Computed values

| crystal | space group | case | method | calculated bandgap energy [eV] | measured |
|---|---|---|---|---|---|
| La2FeAlO6 | P4/mmm | - | HISS | 3.41 | - |
| C$_{16}$H$_{11}$ClO | P1 | (001) in-plane biaxial strain of -1% | r2SCAN+D3(BJ)-ATM | 2.38 | - |
| Sr$_{4}$Zr$_{3}$O$_{10}$ | I4/mmm | - | RS-DDH | 5.64 | - |
| Gd$_{2}$Co$_{2}$B$_{3}$C | P1 | external pressure of 3 GPa | DFT-HSE06 | 0.00 | - |
| ordered SnTaTe$_{0.25}$Se$_{0.75}$ | I4mm | (001) in-plane biaxial strain of -2% | AM05 | 0.00 | - |
| Cu$_{2}$SnZnO$_{4}$ | P2/m | external pressure of 16 GPa | DFT-r2SCAN | 0.96 | - |
| Hf$_{4}$TiBN$_{4}$ | I4/m | - | DFT-r2SCAN | 0.00 | - |
| ordered In$_{0.6}$Al$_{0.4}$P$_{0.6}$Sb$_{0.4}$ | Imm2 | uniaxial strain ε = -0.5% along [100] | DFT-PBEsol | 0.48 | - |
| Cd$_{2}$Be$_{3}$Te$_{5}$ | I$\bar{4}$m2 | - | DFT-r2SCAN | 2.17 | - |
| Sr$_{3}$Pb$_{5}$O$_{8}$ | Cm | - | DFT-HSE06 | 2.60 | - |
| Hf$_{5}$Ni$_{4}$Ge | P4/mmm | - | DFT (LDA) | 0.00 | - |
| ordered Mg$_{0.5}$Hg$_{0.25}$Zn$_{0.25}$Se$_{0.25}$Te$_{0.75}$ | Pmm2 | - | GLLB-SC | 1.83 | - |
| N-Nb2O5 | C2/m | -1.5% biaxial strain in the (100) plane | HISS | 4.02 | unstrained Nb2O5 (amorphous): band gap = 3.4 eV |
| Sn$_{3}$Ge$_{3}$Se$_{5}$Te | P4mm | (001) in-plane biaxial strain of -0.8% | DFT-HSE06 | 0.35 | - |
| double perovskite LiLa$_{2}$TaO$_{6}$ | - | +3.6% [100]/[010] shear strain | DD-RSH-CAM | 6.89 | - |
| Zr$_{4}$TiTaN$_{6}$ | Amm2 | under biaxial strain of +2% in the (100) plane, other dimensions fixed | PBEsol+DMFT | 0.00 | - |
| Co$_{3}$CuNi$_{4}$ | Cm | - | HISS | 0.00 | - |
| Sc$_{2}$Ru$_{3}$Co | R$\bar{3}$m | uniaxial strain ε = +2% along [0001] | DFT-r2SCAN | 0.00 | - |
| Ba2PtCuAl4 | Amm2 | - | HSEsol | 0.00 | - |
| BaNiGe$_{2}$ | Cmcm | - | HISS | 0.00 | - |
| LiSc$_{2}$BiO$_{6}$ | R3 | R3 ordered phase, 12% dissimilar pairs | DFT-HSE06 | 1.64 | - |
| CaCoSb2 | P4/nmm | - | PBEsol+DMFT | 0.00 | - |
| TiIn$_{2}$AlO$_{6}$ | R3 | under biaxial strain of +2% in the (0001) plane, other dimensions fixed | PBEsol+DMFT | 0.00 | - |
| C$_{7}$H$_{7}$ClO$_{4}$ | P$\bar{1}$ | - | M06-SX | 4.04 | - |